formula & symmetry & method & DOS(E$_F$) [per eV per atom] \\
\hline
ZnCuLa$_2$ & P4/mmm & DFT (r2SCAN) & 1.06 \\
CuSrS$_2$ & P4/nmm & DFT (r2SCAN) & 0.31 \\
Fe$_5$Ta$_2$SiB$_2$ & P4/mbm & DFT (r2SCAN) & 0.29 \\
NiPrB$_4$ & I4/mmm & DFT (r2SCAN) & 0.31 \\
YSnSi & Cmcm & DFT (r2SCAN) & 0.40 \\
InZrPt$_2$ & Fm$\bar{3}$m & DFT (r2SCAN) & 0.52 \\
Al$_2$Au$_2$Sc & P4/nmm & DFT (r2SCAN) & 0.46 \\
Ag$_6$IrBa$_{12}$ & R$\bar{3}$ & DFT (r2SCAN) & 0.66 \\